Te<sub>2</sub>SeO<sub>7</sub> [No. 31], (100) slab, outermost layer O (out of TeO), subsurface Te (out of TeO), O, SeO<sub>3</sub>, O, TeO, TeO and O | r2SCAN+rVV10 | surface energy: 0.7 J/m2